1. monoclinic Mg₂CdN₂ (C2/m), constrained to the Mg₂ZnN₂ lattice: DFT (r2SCAN) softest optical mode frequency at q = 0 (negative if unstable) 56.36 cm-1